| Compound | Theory | Remark | Result |
|---|---|---|---|
| vertical PtSeS/WSSe heterostructure of monolayers | r2SCAN+rVV10 with HSE06 band edges | - | ΔEc (PtSeS relative to WSSe) -1.19 eV |
| SnSe2 on PtSe2 | r2SCAN+rVV10 with HSE06 band edges | - | ΔEc (SnSe2 relative to PtSe2) -0.967 eV |
| vertical GaS/HfS2 heterostructure of monolayers | r2SCAN+rVV10 with HSE06 band edges | - | ΔEc (GaS relative to HfS2) 1.34 eV |
| vertical MoxW1−xSe2 (x = 0.75)/MoSe2 heterostructure of monolayers | r2SCAN+rVV10 with HSE06 band edges | - | ΔEc (Mo0.75W0.25Se2 relative to MoSe2) 0.0836 eV |
| vertical In2Se3-tet/SnS2 heterostructure of monolayers | r2SCAN+rVV10 with HSE06 band edges | - | ΔEc (In2Se3-tet relative to SnS2) 0.914 eV |
| vertical MoTeS/PtTeSe heterostructure of monolayers | r2SCAN+rVV10 with HSE06 band edges | - | ΔEc (MoTeS relative to PtTeSe) -0.179 eV |
| vertical ZrNBr/HgI2 heterostructure of monolayers | r2SCAN+rVV10 with HSE06 band edges | - | ΔEc (ZrNBr relative to HgI2) -0.511 eV |
| PtSTe on MoTe2 | r2SCAN+rVV10 with HSE06 band edges | - | ΔEc (PtSTe relative to MoTe2) -0.0483 eV |
| MoTeS on Mo0.25W0.75S2 | r2SCAN+rVV10 with HSE06 band edges | - | ΔEc (MoTeS relative to Mo0.25W0.75S2) -0.795 eV |
| vertical MoxW1−xSe2 (x = 0.5)/PtTe2 heterostructure of monolayers | r2SCAN+rVV10 with HSE06 band edges | - | ΔEc (Mo0.5W0.5Se2 relative to PtTe2) 0.223 eV |
| vertical PtSeTe/GaS heterostructure of monolayers | r2SCAN+rVV10 with HSE06 band edges | - | ΔEc (PtSeTe relative to GaS) -0.165 eV |
| vertical Bi2Se3/WSi2N4 heterostructure of monolayers | r2SCAN+rVV10 with HSE06 band edges | - | ΔEc (Bi2Se3 relative to WSi2N4) -2.45 eV |
| vertical ZrSSe/MoTe2 heterostructure of monolayers | r2SCAN+rVV10 with HSE06 band edges | unreliable, as it has next to no gap | ΔEc (ZrSSe relative to MoTe2) -1.09 eV |
| vertical PtSTe/PtTeS heterostructure of monolayers | r2SCAN+rVV10 with HSE06 band edges | unreliable, as it has next to no gap | ΔEc (PtSTe relative to PtTeS) 0.961 eV |
| vertical SiH/ZrS2 heterostructure of monolayers | r2SCAN+rVV10 with HSE06 band edges | unreliable, as it has next to no gap | ΔEc (SiH relative to ZrS2) 2.39 eV |
| vertical PtSe2/MoTe2 heterostructure of monolayers | r2SCAN+rVV10 with HSE06 band edges | - | ΔEc (PtSe2 relative to MoTe2) -0.271 eV |
| BiOBr on SiH | r2SCAN+rVV10 with HSE06 band edges | - | ΔEc (BiOBr relative to SiH) -2.33 eV |
| vertical WS2/WSeS heterostructure of monolayers | r2SCAN+rVV10 with HSE06 band edges | - | ΔEc (WS2 relative to WSeS) 0.195 eV |
| vertical ZrSeS/WS2 heterostructure of monolayers | r2SCAN+rVV10 with HSE06 band edges | - | ΔEc (ZrSeS relative to WS2) -1.03 eV |
| vertical MoTeS/MoxW1−xTe2 (x = 0.5) heterostructure of monolayers | r2SCAN+rVV10 with HSE06 band edges | - | ΔEc (MoTeS relative to Mo0.5W0.5Te2) -0.961 eV |